When C2H4O2SSe (space group Pc) ([010] axis strained by -3%, remaining dimensions unchanged) is calculated with HSE06+D3, the effective mass of electrons is 1.09 m0.